First-principles data

Q: What does PBEsol ΔSCF on r2SCAN+rVV10 geometries give for a surface Si atom (bonded to 3 Co and 2 Si, and to Cl and Ti of the adsorbate; 0.1 Å below the adsorbate-free surface's top heavy atom) beside reacted TiCl4 (split into Cl3Ti (on Co and Si) and Cl (on Co and Si)) on Si-terminated bare CoSi2(111) surface (outermost trilayer Si-Co-Si) (adsorption density 0.91 nm⁻²) (remark: its lab check passed, but had no case like this; other products may be lower)?
A: The binding energy of the Si 2p3/2 photoemission line (zero at the Fermi level, calibrated using one measured line) is 99.72 eV and the EB(Si 2p3/2) − EB(substrate Si 2p3/2) is 0.14 eV.

Task: estimate the HISS + transition-state theory with a kT/h prefactor result for a regular Al-O bond near the interface of Al2O3 on cation-terminated In0.5Ga0.5As(001) (1.3 Å into the amorphous Al2O3 from interface 1, the upper cation-terminated (001) face of In0.5Ga0.5As against Al2O3, total charge 0, reaction: among the atoms of Al-O + H2, a step that breaks Ga-O, O-Al, O-Al and H-H and forms Ga-H, In-O and O-H) (remark: one path at one site in one model; a more direct path may be much lower; the start differs between HSE06 and r2SCAN; not checked against measurements).
Answer: lg(kf/s⁻¹), ZPE-corrected, at 125 °C -16.5 and lg(kf/s⁻¹), ZPE-corrected, at 400 °C -4.3

Q: What does transition-state theory on optB88-vdW//r2SCAN+rVV10 (no better than guessing on published processes) give for the initial uptake of tetrakis(dimethylamido)molybdenum with no inhibitor on bare Pt(111) versus amorphous SiO2 with 4.1 OH per nm² (precursor at 10 Pa) (remark: r2SCAN+rVV10 missed its lab check on sticking probabilities; first steps on ideal surfaces, not a film's selectivity; one patch of a glass that a learned potential made; the slab has a lower form; this approach missed its lab check on selectivity; uptake on Pt(111) may be too high; uptake on SiO2 may be too high)?
A: The log10 of the uptake selectivity for Pt(111) over SiO2 (ratio of rates) at 150 °C is 0.0, the log10 of the uptake selectivity for Pt(111) over SiO2 (ratio of rates) at 250 °C is 0.0 and the log10 of the uptake selectivity for Pt(111) over SiO2 (ratio of rates) at 350 °C is 0.0.

Task: estimate the r2SCAN+rVV10 result for an orthorhombic (Pca2_1) Hf0.5Zr0.5O2(001) ferroelectric capacitor with Ti-terminated TiN(111) electrodes at zero bias (8 cation planes thick, ordered alloy, rock-salt TiN strained to fit the film, abrupt single-domain model, polarization counted from cubic fluorite, polarized from bottom to top, with one O vacancy between cation planes 1 and 2 from the bottom, on a site that is fourfold in the bulk, one per 79 Å², neutral cell, planes counted from the interface that the polarization points away from) (remark: not checked against measurements; the film became distorted at an interface).
Answer: average cation Bader charge in cation layer 7 2.54 e and average cation Bader charge in cation layer 8 1.96 e

Task: estimate the r2SCAN on r2SCAN+rVV10 geometries result for a surface W atom (bonded to 10 W, and to O of the adsorbate; 0.1 Å above the adsorbate-free surface's top heavy atom; one of 6 alike) beside intact adsorbed RuO4 on bare W(110) (coverage 0.88 per nm²) (remark: partly dissociated, with a bond stretched by over 18%; at best metastable, as a reacted form is lower).
Answer: ground-state Bader charge of W 0.24 e, Bader charge of W with the core hole (hole charge included) -0.31 e and range of initial-state W 4f7/2 core-level shifts among like atoms (max − min) 0.18 eV

Q: What does ωB97M-V//ωB97X-D3(BJ) give for the gas-phase dissociative ionization e⁻ + GeH2(SMe2) → GeH2⁺ (as loosely held pieces) + Me2S + 2 e⁻ (remark: not checked against measurements)?
A: The thermodynamic threshold energy at 0 K is 9.67 eV.

Q: What does harmonic transition-state theory on optB88-vdW//rev-vdW-DF2 give for the elementary step CHCHCHCHCH* → CHCHCHCCH* + H* on Si-terminated MoSi2(10-11) (hexagonal phase) (remark: the same calculation in rev-vdW-DF2 missed its lab check on barriers)?
A: The decadic logarithm of the forward rate coefficient in s⁻¹ at 200 °C is 3.4, the decadic logarithm of the forward rate coefficient in s⁻¹ at 300 °C is 5.1, the decadic logarithm of the forward rate coefficient in s⁻¹ at 400 °C is 6.3 and the base-10 logarithm of the per-site reverse rate constant in s⁻¹ at 300 °C and unit coverages is 3.6.

Task: estimate the r²SCAN result for a single Si vacancy at the Si-terminated (10-11) surface of C40 TaSi2 (terminating atoms displaced, lowest energy found at the periodicity of the truncated bulk) (remark: not checked against measurements; its lowest form is 2 × Si vacancy plus Si adatom; a lower path may exist).
Answer: Vineyard pre-exponential factor of the jump rate along [010] 71 THz and magnitude of the imaginary phonon frequency at the diffusion saddle point, along [010] 4.8 THz

Task: estimate the scalar-relativistic r2SCAN result for a free pair of neutral bromine and rubidium atoms (lowest-energy state found, ratio of the interatomic potential to the unscreened nuclear repulsion) (remark: not checked against measurements).
Answer: screening function at r = 0.3 Å 0.133, screening function at r = 0.35 Å 0.105, screening function at r = 0.4 Å 0.0834, screening function at r = 0.45 Å 0.0672, screening function at r = 0.5 Å 0.0555 and screening function at r = 0.6 Å 0.0366

Q: What does PBEsol on HSE06 geometries give for a substitutional N atom in c-Si (charge 0, spin 1/2, about C3v symmetry, nucleus: Si with 4 Si at 2.35 to 2.36 Å, 5.83 Å from the atom with the most spin, mean of 3 alike) (remark: the isotropic part lacks core polarization)?
A: The isotropic ²⁹Si hyperfine parameter A_iso is -17.3 MHz and the ²⁹Si dipolar hyperfine coupling T (A∥ = a_iso + 2T) is -1.81 MHz.

Q: What does r2SCAN+rVV10 give for 1-dimethylamino-2-methyl-2-propanol adsorbed on bare Cu(111) (molecularly adsorbed at 1.14 per nm²)?
A: The slab deformation energy is 0.12 eV, the adsorbate preparation energy is 0.41 eV, the ΔE_int of the deformed adsorbate and slab is -1.58 eV and the nonlocal dispersion contribution to the adsorption energy is -0.67 eV.

Q: What does r²SCAN give for Sc on the Mg site in rutile MgF2?
A: The Bader charge of the Sc atom in charge state +1 is 2.28 e and the Bader charge of the Sc atom in charge state 0 is 1.70 e.

Q: What does PBE0-D3(BJ)//ωB97X-D3(BJ) give for the unimolecular decomposition of CoClBr2(g) to CoClBr(g) and Br(g) (remark: not checked against measurements)?
A: The D_0 is 1.45 eV.

Task: estimate the HSE result for Ti on Hf's site next to a vacancy of O in monoclinic HfO2 in P21/c (charge +1, spin 1/2, on the O site with 3 Hf at a mean 2.08 Å, about C1 symmetry, nucleus: O with 1 Ti at 1.96 Å and 2 Hf at 2.09 to 2.15 Å, 1.96 Å from the atom with the most spin).
Answer: oxygen-17 hyperfine interaction tensor eigenvalue closest to zero 1.43 MHz, oxygen-17 hyperfine interaction tensor eigenvalue with the middle absolute value 5.58 MHz, largest-magnitude principal value of the ¹⁷O hyperfine tensor 8.01 MHz and core contribution to the ¹⁷O Fermi contact term -1.75 MHz

Q: What does rev-vdW-DF2 give for Ru(cymene)(chd) adsorbed on Ru(0001) precovered with 10.1 H per nm² (1.59 nm² cell, chd: 1,3-cyclohexadiene, cymene: p-cymene) (remark: the search may have missed a lower arrangement of the layer)?
A: The q_Bader(ads) is 0.00 e, the change in work function due to adsorption is -1.36 eV and the highest harmonic vibrational frequency of the adsorbate is 3087 1/cm.

Q: What does r2SCAN+rVV10 with HSE06 band edges give for Mg on the Cd site in wurtzite CdS (μi = μi(pure element) for every species) (remark: not checked against measurements)?
A: The defect formation enthalpy with the Fermi energy at midgap is -1.71 eV and the most stable charge state with the Fermi level at midgap is 0.00 e.